Q: What does r2SCAN on r2SCAN+rVV10 geometries give for the reaction Si-O + HF → Si-F + H-O of one molecule with one Si-O bond in non-crystalline Al2SiO5 (at one 1.7 Å bond picked as typical, with the attacked Si bonded to 4 O, and the leaving O to 2 Si and 1 Al at angles of 92° and 139° to the bond) (remark: barely checked against measurements; a learned potential made the glass; other bonds change too; probably about 0.2 eV too low, to judge by coupled cluster on molecules; the search is unsure in glasses with a metal; includes a lasting rearrangement of the glass)?
A: The transition-state energy relative to the gas-phase molecule and pristine glass is 1.22 eV.